First-principles data

| Compound | Symmetry | Case | Method | Remark | μ<sub>h</sub> (best axis, full matrix elements) [cm²/(V s)] | Weighted hole mobility μ(m*<sub>DOS</sub>/m<sub>e</sub>)^(3/2) [cm²/(V s)] | Hole momentum relaxation time [fs] | Thermopower magnitude at a hole density of 10¹⁸ cm⁻³ from the same model [uV/K] |
|---|---|---|---|---|---|---|---|---|
| orthorhombic GeSi<sub>7</sub>C<sub>8</sub> | No. 25 | carriers: holes | PBEsol, with HSE06's band energies | not converged | 320 | 470 | 80 | 560 |